3C-carborundum (F-43m), substitutional rhodium on the carbon site (Rh_C), q = +1, defect density 1×10²⁰ cm⁻³, without phonon-carrier scattering
functional: PBEsol (partly with r2SCAN force constants) + T-matrix and Boltzmann transport
remark: the same calculation in r2SCAN missed its lab check on dopants that give free carriers; the defect's scattering is probably a little low; may not be converged in the phonon mesh; from a small supercell, whose images affect the defect strongly
lattice thermal conductivity κ_L at 300 K including only the force-constant perturbation of the defect: 251 W/m·K